When Pd_Be in zincblende BeS [F-43m, No. 216] (substitution level 1/27) is calculated with PBEsol+DMFT, the highest long-lived on-site d-electron moment in the paramagnetic (PM) phase is 0.559 Bohr magnetons and the largest instantaneous d-shell magnetic moment is 0.980 Bohr magnetons.
We ran PBEsol+DMFT on a neutral Ni vacancy (site 4 of 4) in Mn2PtNi9 [Cmmm] (24-atom cell) and found that its highest long-lived on-site d-electron moment in the paramagnetic (PM) phase is 3.597 Bohr magnetons and its largest instantaneous d-shell magnetic moment is 3.745 Bohr magnetons.